crystal & space group & system & functional & remark & result & experiment \\
\hline
CoAlO4 & Cmmm & - & PBEsol & - & bulk modulus 218 GPa & - \\
BaSc2Pt2 & I4/mmm & neutral Sc-on-Pt antisite, 25-atom cell & PBEsol & - & density of states within about 0.4 eV of the Fermi level 0.937 states/eV per atom & - \\
Rh3BSn & P4/mbm & (101) surface, 10.2 Å film & PBEsol & - & surface energy 2.26 J/m² & - \\
tetragonal YCu$_{4}$Zn$_{2}$(101) & I4/mmm, no. 139 & 7.8 Å film & HSE06 & - & density of states within about 0.2 eV of the Fermi level 0.468 states/eV per atom & - \\
trigonal RuIr$_{2}$Si$_{2}$ & P$\bar{3}$m1, no. 164 & - & PBEsol & without LO-TO splitting & top optical phonon 384 cm⁻¹ & - \\
tetragonal Mg$_{4}$ScSe$_{5}$(100) & I4/mmm, no. 139 & 3.8 Å film & r2SCAN & - & density of states within about 0.2 eV of the Fermi level 0.643 states/eV per atom & - \\
monoclinic silver chromium thiophosphate & P2/c, no. 13 & - & r²SCAN+rVV10 & not the ground state & largest spin moment on one atom 2.885 μB & - \\
tetragonal BaMg$_{2}$AuAg & I4mm, no. 107 & substitutional Y on the Ba site, 1 in 5 & rev-vdW-DF2 & doubtful: it includes the strain energy of another functional's geometry & substitution energy 0.46 eV & - \\
monoclinic Ga$_{6}$S$_{6}$TeSe$_{2}$ & C2/m, no. 12 & - & rev-vdW-DF2 & doubtful: the cell and its end members may not have kept one structure & energy of mixing from Ga2S2Te and Ga2S2Se in the R-3m structure 11.17 meV/atom & - \\
hexagonal Zr$_{2}$S & P6$_{3}$/mmc, no. 194 & neutral S-site vacancy, 24-atom cell, S-rich & HSE06 & doubtful: it includes the strain energy of another functional's geometry & defect formation energy 4.76 eV & - \\
monoclinic Mg$_{3}$S$_{2}$Se & Cm, no. 8 & - & HSEsol & - & calculated band gap 3.86 eV & - \\
alpha-quartz GeO2 & P3121 & Ni substituting for Ge, 16.7% Ni & r²SCAN0 & - & calculated widest gap near the Fermi level 1.834 eV; calculated gap between filled and empty levels 1.834 eV; net spin moment of the cell 4 μB; largest spin moment on one atom 2.151 μB & undoped GeO2 (hexagonal, quartz type, P3121): band gap = 6.6 eV \\
monoclinic SrCaU$_{2}$O$_{8}$ & P2/m, no. 10 & substitutional N on the O site (site 2 of 4), 1 in 16 & PBEsol+U & - & net spin moment of the cell 1 μB; largest spin moment on one atom 0.605 μB & - \\
MgNiSn2 & Cmmm & (100) surface, 9.2 Å film & r2SCAN & - & calculated band gap 0.00 eV & - \\
hexagonal KVSe$_{2}$(11$\bar{2}$0) & P6$_{3}$/mmc, no. 194 & 8.7 Å film & r2SCAN & doubtful: the cells may differ in a second way, such as a distortion that only some of them made, so their differences needn't come from the stated change & surface energy 0.46 J/m² & - \\
tetragonal HfTi$_{2}$Ga$_{2}$ & P4/mbm, no. 127 & substitutional Hg on the Ga site, 6.25% Hg & HISS & doubtful: the cells may differ in a second way, such as a distortion that only some of them made, so their differences needn't come from the stated change & density of states within about 0.4 eV of the Fermi level 0.610 states/eV per atom & - \\
tetragonal Sr$_{4}$Mg$_{3}$Al & P4/mmm, no. 123 & neutral Mg-site vacancy (14-fold site), 32-atom cell, from the pure elements & r2SCAN & - & defect formation energy 0.59 eV & - \\
Ca2Nb2O7 & Fd-3m & Sc substituting for Nb, 1 in 8 & RS-DDH & doubtful: the moment doesn't fit the electron count, so bands are partly filled on this k-mesh & calculated widest gap near the Fermi level 3.391 eV; calculated gap between filled and empty levels 0.000 eV; net spin moment of the cell 1 μB; largest spin moment on one atom 0.455 μB & undoped Ca2Nb2O7 (phase not stated): band gap = 4.3 eV (powder) \\
monoclinic SrCaI$_{4}$ & P2/m, no. 10 & substitutional Br on the I site (next to 1 Ca and 2 Sr), 1 in 16 & r²SCAN+D3(BJ)-ATM & - & substitution energy -0.55 eV & - \\
orthorhombic Y$_{5}$Co$_{2}$Si & Fmmm, no. 69 & substitutional Cu on the Co site (site 1 of 2), 1 in 8 & r2SCAN & - & density of states within about 0.4 eV of the Fermi level 0.929 states/eV per atom & - \\
orthorhombic Cs$_{2}$NaLiTeSe & I2$_{1}$2$_{1}$2$_{1}$, no. 24 & - & PET-OMat-S+D3(BJ) (machine-learned potential) & - & shear modulus (Hill average) 8.93 GPa; Young's modulus (Hill average) 23.02 GPa; highest zone-centre vibration of the computed cell 271.9 cm⁻¹; energy of mixing from Cs2NaLiTe2 and Cs2NaLiSe2 in the P-4m2 structure 10.14 meV/atom; Poisson's ratio (Hill average) 0.289; longitudinal speed of sound in a polycrystal 2.702 km/s & - \\
monoclinic InGa$_{4}$AlP$_{6}$ & C2, no. 5 & substitutional Cd on the In site, 1 in 4 & LDA & doubtful: it includes the strain energy of another functional's geometry & substitution energy 1.09 eV & - \\
orthorhombic Ta$_{3}$MoS$_{6}$Se$_{2}$ & Imm2, no. 44 & substitutional Nb on the Ta site (next to 4 S and 2 Se), 1 in 6 & r2SCAN & - & density of states within about 0.4 eV of the Fermi level 0.506 states/eV per atom & - \\
trigonal Ba$_{3}$SrTa$_{2}$O$_{9}$ & P$\bar{3}$m1, no. 164 & substitutional Ge on the Ta site, 1 in 4 & TASK & - & net spin moment of the cell 1.013 μB; largest spin moment on one atom 0.242 μB & - \\
MgCd2STe2 & P3m1 & (11-20) surface, 11.0 Å film & r²SCAN+D4 & - & electron affinity 3.83 eV & - \\
tetragonal Rh$_{3}$CoAl$_{4}$ & P4/mmm, no. 123 & substitutional Ga on the Al site (8-fold site), 1 in 16 & PBEsol+DMFT & - & largest lasting moment of a d shell in the paramagnet 0.258 μB; largest instantaneous moment of a d shell 1.355 μB & - \\
Mg2InBi & P4/mmm & P substituting for Bi, 1 in 8 & r²SCAN+SOC & - & density of states within about 0.4 eV of the Fermi level 0.356 states/eV per atom & - \\
tetragonal Co$_{2}$Ni$_{3}$Ru & P4/mmm, no. 123 & - & SevenNet-0 (machine-learned potential) & - & volume 11.5 Å³ per atom & - \\
trigonal Ti$_{2}$CF$_{2}$ & P$\bar{3}$m1, no. 164 & 2D sheet, 1 layer & PBEsol+DMFT & - & largest lasting moment of a d shell in the paramagnet 0.120 μB; largest instantaneous moment of a d shell 1.474 μB; mass enhancement of the quasiparticles 1.201 & - \\
tetragonal Nb$_{3}$B$_{2}$ & P4/mbm, no. 127 & substitutional Sn on the Nb site (6-fold site), 1 in 18 & vdW-DF3-opt2 & - & density of states within about 0.4 eV of the Fermi level 0.352 states/eV per atom & - \\
tetragonal Fe$_{5}$Co$_{3}$Pt$_{2}$ & P4/mmm, no. 123 & - & HISS & - & calculated band gap 0.00 eV & - \\
triclinic Pt$_{4}$Se$_{5}$STe$_{2}$ & P1, no. 1 & - & optB88-vdW & - & density of states within about 0.4 eV of the Fermi level 0.287 states/eV per atom & - \\